First-principles data

compound  symmetry  case  method  remark  result
Sc3RuGa2Al2Zn  Amm2  -  HSE06 hybrid DFT  -  formation energy from the elements -0.66 eV atom⁻¹
K2PtBr4 (potassium bromoplatinite)  P4/mmm  -  HSE06 hybrid DFT  -  calculated largest spacing between adjacent energy levels near the Fermi level 2.901 eV; calculated ε(lowest unoccupied) − ε(highest occupied) 2.901 eV
Ga2SeS  -  sheet  r2SCAN meta-GGA  -  EA 3.55 eV
Ir3S2Te4  C2/m  -  DFT-LDA  doubtful: it includes the strain energy of another functional's geometry  formation energy from the elements -0.36 eV atom⁻¹
scheelite-type lutetium vanadate  I41/a  Ge(O) defect, 1 out of 16  B1WC  doubtful: differences from other cells or methods may come from unequal k-meshes, smearings or other settings  largest local spin magnetic moment μ_spin 1.764 Bohr magnetons
TbAu2Si2  I4/mmm  V(Si)^0 defect, calculated in a cell of 25 atoms  DFT (PBEsol)  -  density of states within about 0.4 eV of the Fermi energy 1.476 states/eV per atom; DOS spin polarization near EF -79.28 %; net μ_spin per cell 29.06 Bohr magnetons; largest local spin magnetic moment μ_spin 5.821 Bohr magnetons
ScPo (scandium polonide)  P63/mmc  (11-20) surface plane, 4.0 Å slab  DFT (PBEsol)  -  density of states within about 0.2 eV of the Fermi energy 1.216 states/eV per atom
Pb4Zn3SnSe4Te4  C2/m  -  MACE-MPA-0 (machine-learned potential)  -  Debye temperature from elastic constants 162.8 K